First-principles data

We ran PBE+D3(BJ) on W$_{2}$Mo$_{2}$S$_{5}$Se$_{3}$ (space group #6) (uniaxially strained by -2.4% along [100]) and found that its longest distance from Mo to its first shell of neighbours is 2.528 Å and its mean transverse strain is 0.442 %.
When ordered W$_{0.5}$Mo$_{0.5}$ (space group #65) (+2.4% equibiaxial strain in (100)) is calculated with DFT-PBEsol, the longest distance from Mo to its first shell of neighbours is 2.752 Å and the strain normal to the (100) plane is -1.727 %.
We ran DFT-PBE on Mo$_{2}$S$_{3}$ (space group #11) (+1.2% equibiaxial strain in (100)) and found that its longest distance from Mo to its first shell of neighbours is 2.838 Å and its strain normal to the (100) plane is -0.768 %.
When ordered MoSe$_{0.25}$Te$_{1.75}$ (space group #6) (-1.5% equibiaxial strain in (001)) is calculated with rev-vdW-DF2, the longest distance from Mo to its first shell of neighbours is 2.729 Å and the strain normal to the (001) plane is 0.805 %.
We ran DFT-PBEsol on HfZrMo2C4 (space group C2/m) (-2.4% biaxial strain in the (001) plane) and found that its longest distance from Mo to its first shell of neighbours is 2.288 Å and its strain normal to the (001) plane is 1.826 %.
We ran PBE+D3(BJ) on Mo$_{3}$SnS$_{8}$ (space group #25) and found that its longest distance from Mo to its first shell of neighbours is 2.451 Å.